Crystal & System & Method & Remark & Energy of the molecule beside the bond before it reacts (relative to the free gas and the empty glass) [eV] \\
\hline
hydrogenated a-SiCN containing 39 atom % H (Si₃₆N₂₂C₂₈H₅₄ supercell) & reaction Si-C + H2O → Si-OH + H-C of one molecule with one Si-C bond, scission of a representative 1.89 Å bond, with 3 N and 1 C around the attacked silicon and 2 H and 2 Si around the leaving carbon, whose other bonds lie 107°, 110° and 115° from it & PBE0-D3(BJ) on r2SCAN+rVV10 geometries & not checked against measurements; the glass is a bond-switching model & -0.41 \\